Calculations on an O atom (bonded to 2 In and 1 Zn; 2.64 Å from the defect) at interstitial H (charge -1; as H on metal; nearest metals Ga at 1.6 Å, Zn at 2.0 Å, Ga at 2.7 Å, Ga at 2.8 Å and Zn at 3.0 Å) in amorphous InGaZnO$_{4}$ cooled from the melt at 3 K/ps with LAK on r2SCAN geometries (remark: such values missed their lab check; a learned potential made the glass; usually not the lowest form at this charge) yield a C_Q (e²qQ/h) of ¹⁷O of 4.06 MHz.

With r²SCAN, we obtain for an O atom (bonded to 1 Ga and 3 Zn; 3.73 Å from the defect) at an O vacancy (charge +2; the missing O was bonded to 1 Ga and 3 Zn; nearest metals Zn at 2.1 Å, Ga at 2.3 Å, Zn at 2.5 Å, Zn at 2.6 Å and Zn at 3.1 Å) in a-InGaZnO (In:Ga:Zn = 1:3:6) (remark: such values missed their lab check; a learned potential made the glass; includes a lasting rearrangement of the glass) a C_Q (e²qQ/h) of ¹⁷O of 4.89 MHz and a quadrupolar asymmetry of 0.13.

With LAK on r2SCAN geometries, we obtain for an O atom (bonded to 1 In and 2 Ga at 1.86 to 2.05 Å) in amorphous In-Ga-O with In:Ga = 2:1 (defect-free, quenched sample 2) (remark: such values missed their lab check; a learned potential made the glass) a C_Q (e²qQ/h) of ¹⁷O of 5.19 MHz.

With LAK on r2SCAN geometries, we obtain for an O atom (bonded to 2 Ga and 1 Zn at 1.88 to 1.98 Å) in a-InGaZnO (In:Ga:Zn = 1:3:2) (defect-free, quenched sample 2) (remark: such values missed their lab check; a learned potential made the glass) a C_Q (e²qQ/h) of ¹⁷O of 4.30 MHz.

With LAK on r2SCAN geometries, we obtain for an O atom (bonded to 3 In and 1 Ga; 3.63 Å from the defect) at an O vacancy (charge 0; the missing O was bonded to 2 In and 1 Ga; nearest metals Ga at 1.6 Å, In at 2.0 Å, In at 2.6 Å, In at 2.9 Å and In at 3.7 Å) in amorphous In-Ga-O with In:Ga = 3:1 (remark: such values missed their lab check; a learned potential made the glass) a C_Q (e²qQ/h) of ¹⁷O of -2.23 MHz.

With HSE06 on r2SCAN geometries, we obtain for an O atom (neighbours Ga at 1.90 Å (which has 4 O), Ga at 2.01 Å (5 O), Ga at 2.08 Å (6 O), In at 2.25 Å (6 O); 3.87 Å from the defect) at interstitial H (charge -1; as H on metal; nearest metals In at 1.9 Å, In at 2.3 Å, In at 2.7 Å, In at 3.2 Å and Ga at 3.4 Å) in amorphous In-Ga-O with In:Ga = 1:1 (remark: such values missed their lab check; a learned potential made the glass; usually not the lowest form at this charge; the sign means little, as η is near 1) a C_Q (e²qQ/h) of ¹⁷O of 2.81 MHz and a quadrupolar asymmetry of 0.93.

With r²SCAN, we obtain for an O atom (bonded to 3 In and 1 Zn; 3.90 Å from the defect) at an O vacancy holding two H (charge 0; as two H on metals; the missing O was bonded to 2 In and 1 Ga; nearest metals Ga at 1.8 Å, In at 2.1 Å, In at 2.4 Å, Ga at 3.4 Å and Zn at 3.5 Å) in amorphous In-Ga-Zn oxide (In:Ga:Zn = 3:1:2) (remark: such values missed their lab check; a learned potential made the glass; the sign means little, as η is near 1) a C_Q (e²qQ/h) of ¹⁷O of -2.93 MHz and a quadrupolar asymmetry of 0.96.

With HSE06 on r2SCAN geometries, we obtain for an O atom (bonded to 1 Ga and 3 Zn; 3.86 Å from the defect) at interstitial H (charge -1; as H on metal; nearest metals Ga at 1.6 Å, Zn at 2.6 Å, Zn at 2.9 Å, Zn at 3.0 Å and Zn at 3.0 Å) in a-InGaZnO (In:Ga:Zn = 1:1:4) (remark: such values missed their lab check; a learned potential made the glass; usually not the lowest form at this charge; the sign means little, as η is near 1) a C_Q (e²qQ/h) of ¹⁷O of -2.69 MHz.

Calculations on an O atom (bonded to 3 In and 1 Zn at 1.99 to 2.17 Å) in amorphous In-Ga-Zn oxide (In:Ga:Zn = 2:2:1) (defect-free, quenched sample 6) with r²SCAN (remark: such values missed their lab check; a learned potential made the glass) yield a C_Q (e²qQ/h) of ¹⁷O of 1.95 MHz and a quadrupolar asymmetry of 0.54.

Calculations on an O atom (bonded to 1 Ga and 2 Zn at 1.81 to 1.93 Å) in a-InGaZnO (In:Ga:Zn = 2:1:2) (defect-free, quenched sample 2) with LAK on r2SCAN geometries (remark: such values missed their lab check; a learned potential made the glass) yield a C_Q (e²qQ/h) of ¹⁷O of 4.27 MHz.

Calculations on an O atom (bonded to 2 In and 2 Zn; 3.73 Å from the defect) at interstitial H (charge +1; as a hydroxyl; nearest metals Zn at 2.3 Å, In at 2.6 Å, In at 2.6 Å, Zn at 2.6 Å and In at 3.0 Å) in a-InGaZnO (In:Ga:Zn = 4:2:3) with r²SCAN (remark: such values missed their lab check; a learned potential made the glass; the structure isn't a minimum in HSE06; includes a lasting rearrangement of the glass) yield a C_Q (e²qQ/h) of ¹⁷O of 2.72 MHz and a quadrupolar asymmetry of 0.40.

Calculations on an O atom (bonded to 4 In; 3.96 Å from the defect) at interstitial H (charge -1; as H on metal; nearest metals In at 1.9 Å, In at 1.9 Å, In at 2.7 Å, In at 2.7 Å and In at 3.4 Å) in In$_{2}$O$_{3}$ (amorphous) with HSE06 on r2SCAN geometries (remark: such values missed their lab check; a learned potential made the glass; usually not the lowest form at this charge; includes a lasting rearrangement of the glass) yield a C_Q (e²qQ/h) of ¹⁷O of -2.27 MHz.